{"formula": "interstitial O near the interface of monoclinic HfO2(001) on amorphous SiO2", "case": "0.1 Å into the monoclinic HfO2 from interface 1, bonded to 1 O at charge +2, bonded to 2 Si at charge -2", "xc": "HISS", "remark": "one site in one model; includes a wider rearrangement of the stack; the defect moves or rebonds away from this site; not converged with the cell's size; its depth differs with its charge; the same calculation in HSE06 missed its lab check", "defect effective U parameter centered on charge state +1 [eV]": -1.31, "defect effective U parameter centered on charge state 0 [eV]": 0.59, "defect effective U parameter centered on charge state -1 [eV]": 0.31}
{"formula": "thermal ALD of HfSi on Si-terminated HfSi(210) (axes b < c < a) from Hf(CH3O)(MeCp)2(CH3), then SiH2I2", "case": "doses: 10 Pa for 2 s then 100 Pa for 10 s, with 5 s purges", "xc": "a mean-field microkinetic model on rev-vdW-DF2 (worse than guessing on published processes)", "remark": "this model missed its lab check; the model has no sink for the precursor's carbon, so any that stays limits growth; no growth of HfSi, with solid SiC favoured; that may be false, as this functional puts deposition too far uphill", "net growth per cycle of hafnium at a deposition temperature of 200 °C [atoms/nm²]": 0.00, "net growth per cycle of silicon at a deposition temperature of 200 °C [atoms/nm²]": 0.00, "net growth per cycle of hafnium at a deposition temperature of 300 °C [atoms/nm²]": 0.00, "net growth per cycle of silicon at a deposition temperature of 300 °C [atoms/nm²]": 0.00, "net growth per cycle of hafnium at a deposition temperature of 400 °C [atoms/nm²]": 0.00, "net growth per cycle of silicon at a deposition temperature of 400 °C [atoms/nm²]": 0.00}
{"formula": "hydroxylated α-cristobalite SiO2(101) (single silanols, 4.9 OH/nm²)", "case": "reaction O-Zr(NEtMe)3* + NH2 → O-Zr(NEtMe)2(NMeCHMe)* + NH3 (hydrogen abstraction by a radical; following O-H* + Zr(NEtMe)4 → O-Zr(NEtMe)3* + HNEtMe; the grafted Zr is bonded to one O and one OH of the surface), 1.63 nm² cell", "xc": "r2SCAN+rVV10", "remark": "the saddle may be that of another motion", "TS bond length of the new N-H bond [Å]": 1.80, "TS bond length of the scissile C-H bond [Å]": 1.14}
{"formula": "clean monoclinic HfO2(-111) slab", "case": "surface Hf atom (bonded to H and 6 O; 0.9 Å below the adsorbate-free surface's top heavy atom; one of 2 alike) beside intact adsorbed SiH4, coverage 0.76 per nm²", "xc": "r2SCAN ΔSCF on r2SCAN+rVV10 geometries", "remark": "its lab check passed, but had no case like this; its calibration, in a metal, may not carry over; at best metastable, as a reacted form is lower; less sure for a transition metal in a compound", "Hf 4f7/2 binding energy (referenced to the vacuum level of the adsorbate-free surface, calibrated to one measured line) [eV]": 21.47}
{"formula": "the reaction HCl* → Cl* + H* on Al/Rh-terminated RhAl(110) precovered with 8.9 O per nm²", "case": "1.01 nm² cell", "xc": "rev-vdW-DF2", "remark": "this method missed its lab check on clean surfaces' barriers; the surface itself rearranges; the saddle has no imaginary mode on a rigid slab; may include a further rebuilding of the surface", "activation energy of the reverse reaction from the separately adsorbed products [eV]": 1.24}
{"formula": "the reaction HI* → H* + I* on Ru(0001) precovered with 1.3 dmbd per nm²", "case": "1.59 nm² cell, dmbd: 2,3-dimethylbutadiene", "xc": "harmonic transition-state theory on optB88-vdW//rev-vdW-DF2", "remark": "the same calculation in rev-vdW-DF2 missed its lab check on clean surfaces' barriers; any barrier to entering the layer is left out", "common logarithm of the reaction probability per surface collision from the gas phase at 300 °C, layer blocking not included": 0.0}
{"formula": "α-GaN", "case": "Be-Mg pair (Be_Ga–Mg_Ga), charge -1, spin 1/2, about C1 symmetry, nucleus: Be with 4 N at 1.79 to 1.83 Å, part of the defect, 1.83 Å from the atom with the most spin", "xc": "HSE06", "smallest in absolute value of the three ⁹Be principal hyperfine couplings [MHz]": 2.59, "principal hyperfine value of Be-9, middle in magnitude [MHz]": 5.19, "⁹Be hyperfine tensor principal value of greatest absolute size [MHz]": 5.94}
{"formula": "H2O2/HF-mediated oxidation of the Ge-Ge bond of GeH(OH)2-GeH3 (cluster model for Ge) in water", "case": "3 further explicit waters, etchant at 1 mol/L, its parts already together, multistep oxidation", "xc": "LC-ωPBE-D3(BJ)/SMD//B3LYP-D4", "remark": "this method missed its lab check", "relative Gibbs energy of the post-reaction complex (25 °C, separated reactants as zero) [kJ mol⁻¹]": -363.8}
{"formula": "monoclinic ZrO2", "sg": "P21/c", "case": "Pd on Zr's site, net spin 0 μB at charge -2 and 1 μB at charge -3", "xc": "r2SCAN", "remark": "this method missed its lab check", "trap level Et − Ev (3-/2-) [eV]": 3.50, "trap depth Ec − Et (3-/2-) [eV]": 0.66}
{"formula": "amorphous In-Zn mixed oxide with a molar In-to-Zn ratio of 5:1", "case": "O atom (bonded to 2 In and 2 Zn; 3.20 Å from the defect) at interstitial H (charge -1; as a hydroxyl; nearest metals Zn at 2.4 Å, Zn at 2.4 Å, Zn at 2.5 Å, In at 2.5 Å and In at 3.1 Å)", "xc": "HSE06 on r2SCAN geometries", "remark": "such values missed their lab check; a learned potential made the glass; metals trap two of the electrons, and in HSE06 such forms are almost never as stable as charge +1; includes a lasting rearrangement of the glass", "¹⁷O quadrupole coupling constant (C_Q) [MHz]": -2.11}
{"formula": "cubic Ge", "sg": "Fd-3m", "case": "(111) cleavage through a layer of substitutional P on Ge sites, 1.79 P per nm² or 1 per 4 primitive cells of the plane, neutral cell, cut between atomic planes 2.46 Å apart", "xc": "r2SCAN", "remark": "on a k-mesh that may miss the band edges", "computed band gap at a rigid opening of 2.2 Å [eV]": 0.00}
{"formula": "gaseous BMe2(tBu)", "case": "name: (tert-butyl)dimethylborane", "xc": "binary-encounter-Bethe (BEB) theory on G0W0 levels//ωB97X-D3(BJ)", "remark": "not checked against measurements", "total ionization cross section at an incident electron energy of 100 eV [Å²]": 19.8, "total ionization cross section at an incident electron energy of 200 eV [Å²]": 15.5, "total ionization cross section at an incident electron energy of 500 eV [Å²]": 8.93, "total ionization cross section at an incident electron energy of 1000 eV [Å²]": 5.38}
{"formula": "2×1-reconstructed diamond(001) surface, otherwise fully H-terminated", "case": "reaction C2H4(g) → C2H4* (addition to dangling bonds; one C atom bonds to each site) at the two atoms of one dimer (bare C and bare C), 1.01 nm² cell", "xc": "r2SCAN+rVV10", "final-state C–C bond length for the shorter of the two newly formed bonds [Å]": 1.55, "d(C–C) in the product, longer of two new bonds [Å]": 1.55}
{"formula": "3C-SiC (F-43m) with S on 3.12% of the Si sites (1.5×10²¹ cm⁻³)", "case": "periodic array of neutral dopants, at the undoped r2SCAN lattice, site symmetry 3m, no spin-orbit coupling", "xc": "HSE06 on r2SCAN geometries", "remark": "not checked against measurements", "zone-folding-corrected conduction-band group velocity relative to the undoped band's, at the Fermi level that one electron per dopant would give": 0.89, "spectral weight retained by the unfolded CB at the energy that one electron per dopant would fill it to [%]": 74, "S character of the conduction band at the Fermi level corresponding to one electron per dopant [%]": 8.1, "projected weight of the undoped conduction band on the atom to be replaced, at the level one electron per dopant would reach [%]": 2.2}
{"formula": "substitutional Y on the W site in amorphous W36Si14N50", "case": "mean over sites", "xc": "r2SCAN", "remark": "not checked against measurements; a learned potential made the glass; sites were chosen for an easy hop of the host's atom", "Em (hop into adjacent W vacancy) [eV]": 1.11}
{"formula": "amorphous Ga-Zn mixed oxide with a molar Ga-to-Zn ratio of 1:5", "case": "O atom (of a hydroxyl; neighbours Zn at 2.01 Å (which has 4 O), Zn at 2.01 Å (4 O), Zn at 2.04 Å (4 O); H at 0.977 Å; 0.98 Å from the defect) at interstitial H (charge +1; as a hydroxyl; nearest metals Zn at 2.4 Å, Zn at 2.5 Å, Zn at 2.6 Å, Zn at 2.6 Å and Ga at 2.8 Å), 1 eV broadening, energy scale calibrated to ZnO's measured peak", "xc": "LAK with a full core hole on r2SCAN geometries", "remark": "not checked against measurements; a learned potential made the glass", "O K-edge XANES peak height (absolute cross section, peak 1 of 2) [Mb]": 1.09, "absolute height of the 2nd of 2 peaks in the oxygen K-edge absorption spectrum [Mb]": 1.60}
{"formula": "InSb:C (F-43m, N_C = 4.5×10²⁰ cm⁻³, 3.12% of Sb sites)", "case": "periodic array of neutral dopants, at the undoped r2SCAN+rVV10 lattice", "xc": "r2SCAN", "remark": "not checked against measurements", "change in Fermi level penetration into the valence band caused by the spin–orbit interaction (undoped host, rigid-band model, matched hole concentration) [eV]": 0.161}
{"formula": "HCHO adsorbed on the (111) surface of Ir precovered with 2.5 Me-amd per nm²", "case": "1.61 nm² cell, Me-amd: N,N'-dimethylacetamidinate", "xc": "rev-vdW-DF2", "remark": "this method missed its lab check on clean surfaces", "adsorption energy (negative values indicate binding) [eV]": -1.11}
{"formula": "bixbyite In2O3", "sg": "Ia-3", "case": "N-Sn pair (N_O–Sn_In), charge +1, spin 1/2, on the In site with 6 O at a mean 2.18 Å, about C1 symmetry, nucleus: In with 5 O at 2.16 to 2.23 Å and 1 N at 2.17 Å, 2.17 Å from the atom with the most spin", "xc": "HSE06", "remark": "the isotropic part lacks core polarization", "¹¹⁵In HFC tensor principal value closest to zero [MHz]": -164, "principal ¹¹⁵In hyperfine coupling constant of intermediate magnitude [MHz]": -166, "¹¹⁵In hyperfine A-tensor eigenvalue with the largest absolute value [MHz]": -168}
{"formula": "ZB GaAs", "case": "Se-vacancy pair (Se_As–V_Ga), in its lowest form at each charge", "xc": "r2SCAN", "trap level Et − Ev (2-/1-) [eV]": 0.34, "pressure coefficient of the (-1/-2) transition level relative to the valence band maximum [meV/GPa]": -2, "d(EC − ET)/dp, -1/-2 level [meV/GPa]": 113}
{"formula": "cubic CaO", "sg": "Fm-3m", "case": "in tension along [111], other stresses relaxed", "xc": "r2SCAN", "strain energy at 1% tensile strain [meV atom⁻¹]": 0.8, "strain energy at 2.5% tensile strain [meV atom⁻¹]": 5.3, "strain energy at 5% tensile strain [meV atom⁻¹]": 21.2, "strain energy at 7.5% tensile strain [meV atom⁻¹]": 47.9, "strain energy at 10% tensile strain [meV atom⁻¹]": 85.4, "strain energy at 12.5% tensile strain [meV atom⁻¹]": 133.2}
{"formula": "Si3N4/Al0.25Ga0.75N system (polar Al0.25Ga0.75N orientations)", "case": "N atom (bonded to 1 H at 1.02 Å and 2 Si at 1.75 to 1.81 Å; 2.7 Å from the defect's centre; 2.2 Å into the amorphous Si3N4 from the interface at the N face (000-1) of Al0.25Ga0.75N) at an N vacancy (charge -1; 3.7 Å into the amorphous Si3N4 from the interface at the N face (000-1) of Al0.25Ga0.75N) in a stack", "xc": "HSE06 ΔSCF", "remark": "atoms' shifts narrowly missed their lab check; one small model of the interface; includes this model's interface dipole", "N 1s BE shift (reference: mean line position inside defect-free Al0.25Ga0.75N) [eV]": 0.32}
{"formula": "orthorhombic Ru2Si", "sg": "Pnma", "case": "freestanding 0.87-nm-diameter nanowire oriented along the [100] direction, 24 atoms per repeat, as Ru16Si8", "xc": "r2SCAN", "remark": "partly reconstructed from the ideal cut", "N(EF) [states/(eV atom)]": 0.472}
{"formula": "hexagonal NbSi2", "sg": "P6222", "case": "migration of the O interstitial, in the slowest direction, along [001]", "xc": "RPBE + harmonic transition-state theory on rescaled r2SCAN geometries and vibrations", "remark": "not checked against measurements; reaching this path from the most stable site may cost more", "common logarithm of the diffusion constant in m² s⁻¹ at 100 °C": -16.2, "common logarithm of the diffusion constant in m² s⁻¹ at 400 °C": -11.9, "common logarithm of the diffusion constant in m² s⁻¹ at 800 °C": -9.9, "activation energy for diffusion from the Arrhenius slope at 400 °C [eV]": 0.72, "log₁₀[D₀/(m² s⁻¹)] at 400 °C": -6.5}